compound, space group, case, functional, result
LuNbS4, C2/c, -, DFT-PBEsol, min. optical phonon freq. at Γ (imag. as negative) 69.11 1/cm
SrGe3Si, No. 107, -, DFT-HSE06, min. optical phonon freq. at Γ (imag. as negative) 82.05 1/cm
RuLiZn2, No. 225, -, PET-MAD-S 1.6 (machine-learned potential), min. optical phonon freq. at Γ (imag. as negative) 172.0 1/cm
Ag2ScBO4, No. 82, sheared by +3.6% between the [100] and [001] axes, DFT-r2SCAN, min. optical phonon freq. at Γ (imag. as negative) 62.72 1/cm; mean clamped-ion dielectric constant 4.598; isotropically averaged refractive index n(λ → ∞) 2.144